Computed values

r²SCAN predicts that a Ga atom (bonded to 4 O; 3.96 Å from the defect) at interstitial H (charge -1; as H on metal; nearest metals Ga at 1.5 Å, Zn at 2.0 Å, Ga at 3.0 Å, Ga at 3.3 Å and Ga at 3.3 Å) in amorphous oxide of Ga and Zn in the atomic ratio 5:1 (remark: such values missed their lab check; a learned potential made the glass; usually not the lowest form at this charge; includes a lasting rearrangement of the glass) has a C_Q(⁷¹Ga) of 16.2 MHz and an EFG tensor asymmetry of 0.07.
r²SCAN gives a Ga atom (bonded to 5 O at 1.85 to 2.14 Å) in amorphous In-Ga-Zn oxide (In:Ga:Zn = 1:2:1) (defect-free, quenched sample 7) (remark: such values missed their lab check; a learned potential made the glass) a C_Q(⁷¹Ga) of -22.8 MHz and an EFG tensor asymmetry of 0.82.
r²SCAN gives a Ga atom (bonded to 4 O; 3.98 Å from the defect) at interstitial H (charge -1; as H on metal; nearest metals Ga at 1.6 Å, Zn at 1.8 Å, Ga at 2.9 Å, Ga at 3.2 Å and In at 3.4 Å) in a-InGaZnO (In:Ga:Zn = 3:2:1) (remark: such values missed their lab check; a learned potential made the glass; usually not the lowest form at this charge) a C_Q(⁷¹Ga) of 6.2 MHz and an EFG tensor asymmetry of 0.72.
HSE06 on r²SCAN geometries predicts that a Ga atom (bonded to 4 O; to 5 O without the defect; 2.40 Å from the defect) at an O vacancy (charge +2; the missing O was bonded to 2 In and 2 Ga; nearest metals Ga at 2.3 Å, In at 2.4 Å, Ga at 2.4 Å, In at 2.4 Å and Ga at 3.3 Å) in amorphous In-Ga oxide (In:Ga = 1:2) (remark: such values missed their lab check; a learned potential made the glass) has a C_Q(⁷¹Ga) of 4.3 MHz.
LAK on r²SCAN geometries gives a Ga atom (bonded to 4 O; 2.55 Å from the defect) at interstitial H (charge -1; as a hydroxyl; nearest metals Ga at 2.5 Å, In at 2.6 Å, In at 2.7 Å, Zn at 2.8 Å and In at 2.8 Å) in a-InGaZnO (In:Ga:Zn = 3:1:1) (remark: such values missed their lab check; a learned potential made the glass; it may ionize in a larger cell; metals trap two of the electrons, and in HSE06 such forms are almost never as stable as charge +1) a C_Q(⁷¹Ga) of -22.8 MHz.
LAK on r²SCAN geometries gives a Ga atom (bonded to 4 O; 3.85 Å from the defect) (the lower in coupling of 2 such) at an O vacancy holding two H (charge +2; as one H on metal and a hydroxyl; the missing O was bonded to 2 Ga and 1 Zn; nearest metals Zn at 1.7 Å, Ga at 1.8 Å, Ga at 3.0 Å, Ga at 3.1 Å and Ga at 3.6 Å) in amorphous oxide of Ga and Zn in the atomic ratio 1:1 (remark: such values missed their lab check; a learned potential made the glass; includes a lasting rearrangement of the glass; the sign means little, as η is near 1) a C_Q(⁷¹Ga) of 8.3 MHz.
HSE06 on r²SCAN geometries gives a Ga atom (bonded to 4 O at 1.80 to 1.98 Å) in a-InGaZnO (In:Ga:Zn = 1:4:1) (defect-free, quenched sample 6) (remark: such values missed their lab check; a learned potential made the glass) a C_Q(⁷¹Ga) of 29.4 MHz.
LAK on r²SCAN geometries predicts that a Ga atom (bonded to 6 O; 3.88 Å from the defect) at an O vacancy holding two H (charge 0; as two H on metals; the missing O was bonded to 4 In; nearest metals In at 2.2 Å, In at 2.2 Å, In at 2.2 Å, In at 2.4 Å and In at 3.7 Å) in amorphous In-Ga oxide (In:Ga = 3:1) (remark: such values missed their lab check; a learned potential made the glass) has a C_Q(⁷¹Ga) of 13.3 MHz.
HSE06 on r²SCAN geometries gives a Ga atom (bonded to 4 O at 1.82 to 1.94 Å) in amorphous oxide of Ga and Zn in the atomic ratio 2:1 (defect-free, quenched sample 6) (remark: such values missed their lab check; a learned potential made the glass) a C_Q(⁷¹Ga) of -22.4 MHz.
r²SCAN gives a Ga atom (bonded to 4 O at 1.80 to 1.91 Å) in amorphous oxide of In and Ga in the atomic ratio 1:1 (defect-free, quenched sample 8) (remark: such values missed their lab check; a learned potential made the glass; the sign means little, as η is near 1) a C_Q(⁷¹Ga) of -16.2 MHz and an EFG tensor asymmetry of 0.92.
HSE06 on r²SCAN geometries predicts that a Ga atom (bonded to 5 O at 1.83 to 2.25 Å) in amorphous-phase Ga2O3 (defect-free, quenched sample 5) (remark: such values missed their lab check; a learned potential made the glass) has a C_Q(⁷¹Ga) of -20.4 MHz.
HSE06 on r²SCAN geometries predicts that a Ga atom (bonded to 4 O; 3.77 Å from the defect) at an O vacancy (charge +2; the missing O was bonded to 2 Ga and 1 Zn; nearest metals Ga at 2.0 Å, Zn at 2.2 Å, Ga at 2.2 Å, Ga at 2.9 Å and Ga at 2.9 Å) in a-InGaZnO (In:Ga:Zn = 1:3:2) (remark: such values missed their lab check; a learned potential made the glass) has a C_Q(⁷¹Ga) of 22.6 MHz.
HSE06 on r²SCAN geometries predicts that a Ga atom (bonded to 4 O; 2.46 Å from the defect) at an O vacancy holding two H (charge +2; as one H on metal and a hydroxyl; the missing O was bonded to 1 In and 2 Ga; nearest metals Ga at 1.8 Å, Ga at 1.9 Å, In at 2.5 Å, Ga at 3.2 Å and Ga at 3.6 Å) in amorphous oxide of In and Ga in the atomic ratio 1:5 (remark: such values missed their lab check; a learned potential made the glass; the sign means little, as η is near 1) has a C_Q(⁷¹Ga) of -16.4 MHz.
HSE06 on r²SCAN geometries gives a Ga atom (bonded to 5 O; 2.93 Å from the defect) at interstitial H (charge +1; as a hydroxyl; nearest metals In at 2.4 Å, In at 2.4 Å, In at 2.7 Å, Ga at 2.7 Å and Ga at 2.9 Å) in amorphous oxide of In and Ga in the atomic ratio 2:1 (remark: such values missed their lab check; a learned potential made the glass) a C_Q(⁷¹Ga) of -11.2 MHz.
LAK on r²SCAN geometries predicts that a Ga atom (bonded to 4 O; 3.46 Å from the defect) at interstitial H (charge -1; as H on metal; nearest metals Zn at 1.6 Å, Zn at 1.7 Å, Ga at 2.7 Å, Zn at 3.0 Å and Ga at 3.5 Å) in amorphous oxide of Ga and Zn in the atomic ratio 1:2 (remark: such values missed their lab check; a learned potential made the glass; usually not the lowest form at this charge; includes a lasting rearrangement of the glass; the sign means little, as η is near 1) has a C_Q(⁷¹Ga) of -16.4 MHz.
HSE06 on r²SCAN geometries gives a Ga atom (bonded to 4 O at 1.85 to 1.91 Å) in a-InGaZnO (In:Ga:Zn = 10:1:1) (defect-free, quenched sample 6) (remark: such values missed their lab check; a learned potential made the glass) a C_Q(⁷¹Ga) of 18.7 MHz.
LAK on r²SCAN geometries predicts that a Ga atom (bonded to 4 O; 3.66 Å from the defect) at an O vacancy (charge 0; the missing O was bonded to 2 In and 2 Zn; nearest metals In at 1.8 Å, In at 1.9 Å, Zn at 2.0 Å, Zn at 2.6 Å and Ga at 3.7 Å) in a-InGaZnO (In:Ga:Zn = 5:1:6) (remark: such values missed their lab check; a learned potential made the glass) has a C_Q(⁷¹Ga) of -10.8 MHz.